{"compound": "bare Mo(110) versus amorphous SiO2 with 4.1 OH per nm²", "system": "initial uptake of MoCl5 after the inhibitor 3-hexyne (100 Pa; a full layer wherever it stays), precursor at 10 Pa", "method": "transition-state theory on r2SCAN+rVV10 (no better than guessing on published processes)", "remark": "this method missed its lab check on sticking probabilities; first steps on ideal surfaces, not a film's selectivity; one patch of a glass that a learned potential made; the limits are for a further step that takes 1 s or no time; the slab has a lower form; this approach missed its lab check on selectivity; uptake on Mo(110) is rough; uptake on SiO2 may be too low", "lower bound on the uptake rate on Mo(110) relative to that on SiO2 at 400 °C, as log10": -0.6, "lower bound on the uptake rate on Mo(110) relative to that on SiO2 at 550 °C, as log10": -3.0, "upper estimate of log10 of the uptake rate on Mo(110) relative to SiO2 at 400 °C": 1.8, "upper estimate of log10 of the uptake rate on Mo(110) relative to SiO2 at 550 °C": 2.2}